Computed values

We ran PBEsol on HSE06 geometries on the Cl–Ge complex (Cl(O)–Ge(Al)) in corundum (alumina) (charge -1, spin 1/2, about C1 symmetry, nucleus: Al with 5 O at 1.80 to 1.99 Å and 1 Cl at 2.12 Å, 4.4 Å from the atom with the most spin) and found that its aluminum-27 nuclear quadrupole coupling eQV_zz/h is -4.75 MHz and its integrated spin magnetization in the atom's Voronoi volume is 0.008 electrons. When Hf on Al's site next to Y on Al's site in wurtzite AlN (P63mc) (charge 0, spin 1/2, about C1 symmetry, nucleus: Al with 4 N at 1.85 to 1.92 Å, 3.07 Å from the atom with the most spin) is calculated with HSE06, the aluminum-27 nuclear quadrupole coupling eQV_zz/h is 3.78 MHz, the quadrupolar asymmetry parameter η_Q is 0.51, the integrated spin magnetization in the atom's Voronoi volume is 0.099 electrons, the s-orbital spin population in the atom's PAW sphere is 0.001 electrons, the p-orbital spin population in the atom's PAW sphere is 0.009 electrons and the d-projected spin magnetization within the atom's PAW sphere is 0.010 electrons.